Simulation summary

crystal, functional, remark, result
ZrSe2/WSeS heterobilayer, r2SCAN+rVV10 with HSE06 band edges, this method failed a lab check: barrier for holes, hole barrier from the lower sheet into the upper 0.0681 eV
rhombohedral FeBO3 (0001)/cubic Na2Se (111) interface, r2SCAN+rVV10, -, work of separation 0.613 J/m²; shortest distance across 2.32 Å; interface dipole 2.23 eV
monolayer MoSi2N4 on Ag(111), r2SCAN+rVV10, -, unrelaxed work of separation 0.460 J/m²; spacing 3.04 Å; work function of the contact 4.56 eV; change of vacuum level on adding the sheet -0.985 eV
rhombohedral AgScO2 (0001)/orthorhombic PdF4 (110) interface, r2SCAN+rVV10, -, work of separation 1.66 J/m²; shortest distance across 2.16 Å; interface dipole -4.44 eV
MoSi2N4/GeBi2Te4 heterobilayer, r2SCAN+rVV10, -, binding energy 16.3 meV/Å²; spacing 3.57 Å; interface dipole -0.130 eV
AlN/Al0.8125Ga0.1875N on Al0.1875Ga0.8125N(0001), HSE06 + spin-orbit coupling, this method failed a lab check: barrier for holes, hole barrier from the first layer into the second -0.0584 eV
interface of InxAl1−xAs (x = 0.1875) with Al0.1875Ga0.8125As0.8125Sb0.1875 (substrate: GaAs(001)), HSE06 + spin-orbit coupling, -, electron barrier from the first layer into the second 0.0265 eV; hole barrier from the first layer into the second -0.606 eV; computed first layer's gap 1.85 eV; computed second layer's gap 1.27 eV
CrB-type TaB (010)/orthorhombic Ta5B6 (010) interface, r2SCAN+rVV10, -, shortest distance across 1.84 Å
monoclinic NbSb2 (001)/cubic YNiBi (110) interface, r2SCAN+rVV10, -, shortest distance across 2.46 Å; interface dipole 0.0507 eV
C2/c SrSiO3(10-1) on Pnma CuSbS2(001), r2SCAN+rVV10, -, work of separation 0.541 J/m²; shortest distance across 1.99 Å; interface dipole -0.685 eV
monoclinic Ta2Se3 (10-1)/monoclinic Zn2V2O7 (110) interface, r2SCAN+rVV10, this method failed a lab check: work of separation, work of separation 0.550 J/m²
"tetragonal Sn (110)/hexagonal NbAu2 (11-20) interface, lattice match 2", r2SCAN+rVV10, -, work of separation 2.44 J/m²; shortest distance across 2.70 Å; contact potential -0.565 eV
fcc Cu (111)/β-Ag2MoO4 (110) interface, r2SCAN+rVV10, this method failed a lab check: work of separation, work of separation 1.62 J/m²
Sb/CdZnTe2 (110) interface, r²SCAN, -, interface energy 0.590 J/m²
P42/mnm MgF2(101) on Fdd2 PtF4(010), r2SCAN+rVV10, -, work of separation 0.452 J/m²; shortest distance across 1.96 Å; interface dipole -3.60 eV
orthorhombic LaYO3 (001)/half-Heusler HoNiSb (110) heterostructure, r2SCAN+rVV10 with HSE06 band edges, 4f levels left out, valence offset (film less substrate) -3.97 eV; conduction offset (film less substrate) 1.97 eV